DFT results

At the r2SCAN meta-GGA level, a Ge_Zn center in zinc-blende ZnSe (F-43m) (defect charge of +2) shows an onsite force constant Φii of the germanium atom along any direction of 12.2 eV/Å².